First-principles data

Crystal; Space group; Functional; Result
Ni2AsTe2; P63/mmc; r²SCAN+rVV10; "width of the hyperbolic frequency range 0.00 eV; average interband dielectric loss factor ε″ over the 800–2500 nm band 34"
ScTi2B6; P6/mmm, #191; r²SCAN; ρλ along the worst axis 15.1 ×10⁻¹⁶ Ω m²
HfNi2ZnSb2; I-42d; r²SCAN; "ε_1 at 633 nm 15; imaginary part of the dielectric constant at a wavelength of 633 nm 18"
ZrTiMoCu; F-43m, #216; r²SCAN; "number of electrons in occupied 3d states per Cu atom 9.6; centroid of the occupied Cu 3d PDOS (E_F = 0) -3.56 eV"
C3H8ClNO4; P21/c; r²SCAN+rVV10 shifted to the HSE06 gap; "direct absorption edge (α = 1 μm⁻¹) 8.60 eV; computed blueshift of the absorption onset from the bandgap 0.43 eV; direct absorption edge (α = 10 μm⁻¹) 9.30 eV; α_dir(589 nm) 0.00 per μm; ideal solar cell efficiency for a 0.5 μm thick absorber with direct absorption only 0.0 %"
K3Ti2Br9; P2_1, #4; r²SCAN+U+rVV10; "bandgap pressure coefficient α_P -57.9 meV/GPa; computed bandgap volume deformation potential α_V 0.88 eV; computed rate of change of the minimum vertical gap with the natural logarithm of volume 0.88 eV; relative change in magnetic moment per unit volumetric strain, (dM/M)/(dV/V) 0.12; modulus of hydrostatic compression 15.1 GPa"
Sc2Ru; I4/mmm, #139; r²SCAN; "absolute value of the nuclear quadrupole coupling constant of ruthenium 55.1 MHz; frequency of the uppermost Ru NQR line 16.5 MHz"
LaHIBr; R3m, #160; r²SCAN+rVV10; "electron effective mass in the ab plane 1.6 m_0; c-axis electron effective mass 12 m_0"